PBEsol on rescaled r²SCAN geometries gives an isolated 1.19 nm thick (10-10) slab of Os (space group P6<sub>3</sub>/mmc) (10 atomic layers, both faces Os-terminated and cut 0.79 Å above the next layer) (remark: functionals differ widely on its moments) a max. site magnetic moment of 0.00 Bohr magnetons.
r²SCAN predicts that an O atom (bonded to 1 In and 3 Zn; to 1 In, 1 Ga and 2 Zn without the defect; 2.70 Å from the defect) at an O vacancy holding one H (charge +1; as H on metal; the missing O was bonded to 1 In, 1 Ga and 2 Zn; nearest metals Zn at 1.9 Å, Ga at 1.9 Å, In at 2.2 Å, Zn at 2.4 Å and In at 3.4 Å) in amorphous multicomponent oxide with In, Ga and Zn cations in a mole ratio of 1:1:2 (remark: such values missed their lab check; a learned potential made the glass) has a ¹⁷O quadrupolar coupling constant C_Q of 2.01 MHz and a quadrupolar asymmetry parameter η<sub>Q</sub> of 0.19.